Calculated properties

vdW-DF3-opt1 gives the neutral iodine self-interstitial (I(i)) in HfI3 (#162) (24-atom supercell, I-rich conditions) (remark: doubtful: it includes the strain energy of another functional's geometry) an E_f of 0.3 eV.

r²SCAN+rVV10 predicts that a neutral aluminum-site vacancy (V(Al)) (site 2 of 3) in In4GaAl3N8 (#8) (32-atom cell, μ_i = μ_i(pure element)) (remark: doubtful: the cell, or its vacuum, may be too small for this result) has an E_f of 9.2 eV.

DFT-PBEsol gives a neutral zinc-site vacancy (V(Zn)) (next to 2 Hf and 10 Zn) in HfZn8 (#139) (27-atom supercell, Hf-rich conditions) an E_f of 0.7 eV.

hybrid DFT (HSE06) predicts that neutral antisite platinum on the silver sublattice (Pt(Ag)) (next to 4 Ag and 8 Pt) in Pt5Ag3 (#65) (32-atom supercell, Pt-rich conditions) (remark: doubtful: it includes the strain energy of another functional's geometry) has an E_f of 0.0 eV.

DFT (r2SCAN) gives a neutral tungsten-site vacancy (V(W)) (10-fold site) in NbW2S3Te3 (#8) (27-atom cell, μ_i = μ_i(pure element)) (remark: doubtful: it includes the strain energy of another functional's geometry) an E_f of 3.3 eV.

r²SCAN+SOC gives a neutral arsenic-site vacancy (V(As)) in Pd5AuAs (#123) (28-atom cell, μ_i = μ_i(pure element)) (remark: doubtful: it includes the strain energy of another functional's geometry) an E_f of 3.0 eV.

DFT (r2SCAN) gives the neutral potassium self-interstitial (K(i)) in K2AuSb (#63) (32-atom cell, μ_i = μ_i(pure element)) (remark: doubtful) an E_f of 1.3 eV.

hybrid DFT (HSE06) gives neutral antisite silicon on the cobalt sublattice (Si(Co)) in CoAlSi (#11) (36-atom cell, μ_i = μ_i(pure element)) (remark: doubtful: it includes the strain energy of another functional's geometry) an E_f of 1.7 eV.

DFT-PBEsol gives a neutral nickel-site vacancy (V(Ni)) (site 1 of 4) in Zr3Ni8Al (#8) (36-atom cell, μ_i = μ_i(pure element)) an E_f of 2.0 eV.

OFR2 predicts that a neutral oxygen-site vacancy (V(O)) (next to 2 Pt and 1 Ru) in RuPtO4 (#14) (24-atom cell, μ_i = μ_i(pure element)) (remark: doubtful: it includes the strain energy of another functional's geometry) has an E_f of 2.5 eV.

DFT (r2SCAN) predicts that a neutral phosphorus-site vacancy (V(P)) (site 1 of 2) in RbK3Au2P2 (#6) (32-atom cell, μ_i = μ_i(pure element)) has an E_f of 3.0 eV.

DFT-PBEsol gives the neutral strontium self-interstitial (Sr(i)) in SrRh6GeAs3 (#187) (33-atom cell, μ_i = μ_i(pure element)) (remark: doubtful: a reported test of magnetic order or of stability may not show what is said of it) an E_f of 6.7 eV.